{"formula": "vitreous SiO2", "case": "one NH3 molecule", "xc": "transition-state theory on r²SCAN+rVV10", "remark": "not checked against measurements; a learned potential made the glass; uncertain by an order of magnitude or more; a real film may be far more permeable; in some cells a lower path may be missing", "log10 P (P in mol m⁻¹ s⁻¹ Pa⁻¹, dilute gas, 200 °C, median of 5 cells)": -18.4, "log10 P (P in mol m⁻¹ s⁻¹ Pa⁻¹, dilute gas, 400 °C, median of 5 cells)": -17.5, "log10 P (P in mol m⁻¹ s⁻¹ Pa⁻¹, dilute gas, 900 °C, median of 5 cells)": -16.5}